Computed values

| compound | space group | case | method | remark | result |
|---|---|---|---|---|---|
| WSnS2Se2 | Cm | - | rVV10 | - | E_form -0.29 eV per atom |
| Co4V2Si3Ge | Amm2 | - | HSE06 | - | calculated band gap 0.00 eV |
| Ta3Si5Ge | C2 | - | PET-OMat-S (machine-learned potential) | - | mean atomic volume 15.0 Å3/atom |
| Mg6TiO8 | Fm-3m | neutral H interstitial, 30-atom cell | r2SCAN+rVV10 | - | calculated widest band gap in the vicinity of the Fermi level 4.174 eV; calculated highest occupied to lowest unoccupied eigenvalue gap 0.000 eV |
| MgScCo4B4 | P4/mmm | neutral Co-on-B antisite (CoB) (site 1 of 2), 40-atom supercell, referenced to the pure elements | PBEsol | - | formation energy E_f 1.86 eV |
| Pt4Ni3Ga | C2/m | neutral Ni vacancy (next to 4 Ni and 8 Pt), 32-atom cell, from the pure elements | r2SCAN | doubtful: it includes the strain energy of another functional's geometry | formation energy E_f 0.96 eV |
| SrRh2Zn2 | I4/mmm | neutral Zn-on-Rh antisite (ZnRh) (6-fold site), 30-atom supercell, referenced to the pure elements | r2SCAN+SOC | doubtful: it includes the strain energy of another functional's geometry | formation energy E_f 0.03 eV |
| Ca2Ni3GaGe4 | P-4m2 | neutral Ni-on-Ge antisite (site 2 of 3), 30-atom cell, from the pure elements | PBEsol | - | formation energy E_f 0.90 eV |